Simulation summary

Q: What does DFT (PBEsol) give for o-ZrO$_{2}$ (Pca2₁, polar) (-1% biaxially strained (101) film, homogeneous polarization reversal by polar/spacer layer interchange) (remark: not checked against measurements)?
A: The ½ΔP on switching, c-axis component is 56.9 μC/cm2.

Task: estimate the r2SCAN+rVV10 result for wurtzite AlN with Y on 33.3% of the cation sites ((0001) film at -1% biaxial strain, one quasi-random Al32Y16N48 cell, uniform polarization reversal through the layered hexagonal structure).
Answer: ½ΔP on switching, c-axis component 111.6 μC/cm2, average relative displacement of anions and cations on polarization reversal 1.168 angstrom and effective charge per anion over the polarisation reversal path -2.96 e

Q: What does DFT (PBEsol) give for wz-AlN with O impurities on 6.25% of anion lattice sites, compensated by vacancies on 2.08% of cation lattice sites ((0001) film at -1% biaxial strain, Al47N45O3 cell, uniform polarization reversal through the layered hexagonal structure)?
A: The ½ΔP on switching, c-axis component is 134.5 μC/cm2.

Task: estimate the DFT (PBEsol) result for o-Hf$_{0.5}$Zr$_{0.5}$O$_{2}$ (Pca2₁, polar) ((101) layer under equibiaxial strain of +2%, one Hf$_{16}$Zr$_{16}$O$_{64}$ special quasi-random cell, domain-wall-free switching with interchange of spacer and polar sublayers) (remark: not checked against measurements).
Answer: ½ΔP on switching, c-axis component 48.8 μC/cm2

Q: What does DFT-LDA give for wurtzite AlN with Ga on 16.7% of the cation sites and Gd on 16.7% of the cation sites (stress-free, one quasi-random Al32Ga8Gd8N48 cell, uniform polarization reversal through the layered hexagonal structure)?
A: The ½ΔP on switching, c-axis component is 122.5 μC/cm2.

Q: What does DFT-LDA give for yttrium-doped wurtzite AlN (8.33% of cation sites) ((0001) film, 0% biaxial strain, Al$_{44}$Y$_{4}$N$_{48}$ SQS cell, homogeneous polarization switching via the h-BN-like structure)?
A: The ½ΔP on switching, c-axis component is 127.7 μC/cm2.

Task: estimate the DFT (PBEsol) result for wurtzite AlN with Y on 25% of the cation sites, with the dopants filling adjacent basal planes in turn (stress-free, Al36Y12N48 cell, uniform polarization reversal through the layered hexagonal structure).
Answer: ½ΔP on switching, c-axis component 119.1 μC/cm2